CdSiSe$_2$ [P-6m2, No. 187] / rev-vdW-DF2 (remark: doubtful) / density of states within about 0.2 eV of the Fermi energy 0.086 states/eV per atom
Fe₂SmSb₂ [I4/mmm, tetragonal] / GGA-PBE / density of states within about 0.2 eV of the Fermi energy 2.015 states/eV per atom / electron spin polarization in an energy window around E$_F$ 48.58 % / maximum atom-resolved spin moment 5.529 Bohr magnetons
VAl [P-6m2, No. 187], biaxial ε$_∥$ = +3%, (0001) plane / revPBE / density of states within about 0.2 eV of the Fermi energy 0.761 states/eV per atom / average electron speed at the Fermi level 3.416 10⁵ m/s / elastic strain energy 24.48 meV atom⁻¹ / average in-plane stress (tensile positive) 8.040 GPa
GaSb [Pm-3m, No. 221] / r²SCAN / density of states within about 0.2 eV of the Fermi energy 0.513 states/eV per atom
PtCo$_2$Ni [P4/mmm, No. 123] / GGA-PBE / density of states within about 0.2 eV of the Fermi energy 1.049 states/eV per atom / average electron speed at the Fermi level 3.207 10⁵ m/s / electron spin polarization in an energy window around E$_F$ -67.91 % / maximum atom-resolved spin moment 1.806 Bohr magnetons / direction-averaged Drude plasma frequency 6.539 eV / Drude ħω_p (ab-plane component) 6.536 eV
Hf$_2$CSi [Pmmn, No. 59], at a pressure of 3 GPa / r2SCAN+SOC / density of states within about 0.2 eV of the Fermi energy 0.212 states/eV per atom
γ′-TaCo$_3$ / WC / density of states within about 0.2 eV of the Fermi energy 0.996 states/eV per atom / average electron speed at the Fermi level 2.520 10⁵ m/s
TaWMo$_2$As$_4$ [Pmm2, No. 25], lattice fixed to that of TaWMo$_2$P$_4$ / r2SCAN+rVV10 / density of states within about 0.2 eV of the Fermi energy 0.418 states/eV per atom
LiPbN [P4$_2$/mmc, No. 131] / GGA-PBE / density of states within about 0.2 eV of the Fermi energy 0.241 states/eV per atom / Hill-averaged shear modulus G$_H$ 11.46 GPa / modulus of elasticity (Hill average) 32.30 GPa / C11 100.6 GPa / C12 28.83 GPa / C13 42.59 GPa
Ni$_3$Ag$_3$Sn$_2$ [Pmm2, No. 25] / LDA / density of states within about 0.2 eV of the Fermi energy 0.602 states/eV per atom
WMoN$_2$ [Pmm2, No. 25], biaxial ε$_∥$ = -1%, (100) plane / GGA-PBEsol / density of states within about 0.2 eV of the Fermi energy 0.501 states/eV per atom / elastic strain energy 4.895 meV atom⁻¹ / average in-plane stress (tensile positive) -8.049 GPa
Te [Pm-3m, No. 221], at a pressure of 4.5 GPa / LDA+SOC / density of states within about 0.2 eV of the Fermi energy 0.534 states/eV per atom
GeZr2O6 [I4/mmm] / GGA-PBEsol (remark: doubtful) / density of states within about 0.2 eV of the Fermi energy 0.017 states/eV per atom
Au$_4$NCl [I-4m2, No. 119] / r²SCAN / density of states within about 0.2 eV of the Fermi energy 0.185 states/eV per atom
NbMoS$_2$Se$_2$ [P3m1, No. 156], biaxial ε$_∥$ = +1.6%, (0001) plane / GGA-PBE / density of states within about 0.2 eV of the Fermi energy 0.488 states/eV per atom
rock-salt CdTe [Fm-3m] / LAK / density of states within about 0.2 eV of the Fermi energy 0.292 states/eV per atom / average electron speed at the Fermi level 5.172 10⁵ m/s
shandite-type Ni$_3$Sn$_2$S$_2$, biaxial ε$_∥$ = -0.5%, (10-10) plane / GGA-PBEsol / density of states within about 0.2 eV of the Fermi energy 0.498 states/eV per atom / elastic strain energy 0.425 meV atom⁻¹ / average in-plane stress (tensile positive) -0.828 GPa
Ni$_4$GeSi$_3$ [R3, No. 146], biaxial ε$_∥$ = +0.5%, (0001) plane / GGA-PBE / density of states within about 0.2 eV of the Fermi energy 0.361 states/eV per atom / elastic strain energy 0.390 meV atom⁻¹ / average in-plane stress (tensile positive) 1.150 GPa
SnSb [P6/mmm], at 6 GPa / r²SCAN / density of states within about 0.2 eV of the Fermi energy 0.453 states/eV per atom / average electron speed at the Fermi level 14.75 10⁵ m/s
AlPN$_2$ [P-6m2, No. 187], lattice fixed to that of AlBN$_2$ / PBE+D2 / density of states within about 0.2 eV of the Fermi energy 0.312 states/eV per atom / average electron speed at the Fermi level 6.993 10⁵ m/s
cubic NbN / AM05 (remark: doubtful) / density of states within about 0.2 eV of the Fermi energy 0.432 states/eV per atom
CoPt2Si6 [Immm] / SCAN / density of states within about 0.2 eV of the Fermi energy 0.150 states/eV per atom
AgInBi [Imm2] / GGA-PBEsol / density of states within about 0.2 eV of the Fermi energy 0.437 states/eV per atom / average electron speed at the Fermi level 9.331 10⁵ m/s
ZrSnSe$_4$, isolated sheet / GGA-PBE / density of states within about 0.2 eV of the Fermi energy 0.192 states/eV per atom